Computed values

Calculations on tetragonal CdAs2 (space group P41212) with HSE06 hybrid DFT yield a calculated electronic band gap of 1.46 eV. As measured, CdAs2 (I4122) has a band gap of 1.0 eV (approximate value, crystalline).

With r2SCAN meta-GGA, we obtain for a neutral Sn vacancy in ScAg2Sn (space group P4/mmm) a change in total supercell magnetisation on introducing a vacancy of 0.00 μB.

Calculations on hexagonal CdZrMg14 (space group P-6m2) with r2SCAN meta-GGA yield an incompressibility of 44 GPa.

Calculations on triclinic WAu2O4 (space group P-1) with derived from HSE06, and from the study of doping limits (r2SCAN+rVV10, against HSE06's band edges) yield an energy difference between the n-type and p-type doping limits of 1.71 eV.

With r2SCAN+rVV10, we obtain for Y4ZnI5 (space group C2/m) an incompressibility of 29 GPa.

With r2SCAN meta-GGA, we obtain for a (11-1) slab of triclinic SnPt17La27 (space group P1) a surface energy γ of 0.80 J m-2.

With r2SCAN meta-GGA, we obtain for orthorhombic Lu3B5O12 (space group Pmna) a total magnetic moment per atom of 0.00 Bohr magnetons per atom.

With r2SCAN+rVV10, we obtain for a neutral Se vacancy in AgCd2ScSe2S2 (space group Cm) a change in total supercell magnetisation on introducing a vacancy of 0.00 μB.

With r2SCAN+rVV10 with independent particles and HSE06's gap, at long wavelengths, we obtain for monoclinic La2N2S (space group C2/c) (gap: HSE06, wavelength: 589, thickness: 500) an independent-particle refractive index in the long-wavelength limit of 2.83 and a long-wavelength birefringence in the independent-particle approximation of 0.144.

Calculations on orthorhombic TlY2Te (space group Cmcm) with r2SCANh yield a calculated electronic band gap of 0.00 eV.

Calculations on a (0001) slab of rhombohedral Be17Ti2 (space group R-3m) with RPBE yield a RPBE-calculated hydrogen adsorption energy ΔE_H* of -0.76 eV, a RPBE-calculated sulfur adsorption energy ΔE_S* of -3.03 eV and a RPBE adsorption energy of H relative to that of S of 2.27 eV.

With r2SCAN meta-GGA, we obtain for a (100) slab of tetragonal BeZn3Hg4Mg8S16 (space group I-4m2) a surface energy γ of 0.53 J m-2.